Calculated properties

| compound | symmetry | method | result |
|---|---|---|---|
| LaScW2C3 | Cm | DFT (r2SCAN) | elastic constant (C44) 82.8 GPa; elastic constant (C55) 104 GPa; elastic constant (C66) 96.1 GPa; elastic constant (C15) 12.2 GPa; elastic constant (C25) 16.2 GPa; elastic constant (C35) 58.6 GPa |
| tetragonal TiNbGa₂ | P4/mmm | DFT (r2SCAN) | elastic constant (C11) 181 GPa; elastic constant (C12) 129 GPa; elastic constant (C13) 120 GPa; elastic constant (C33) 199 GPa; elastic constant (C44) 115 GPa; elastic constant (C66) 104 GPa |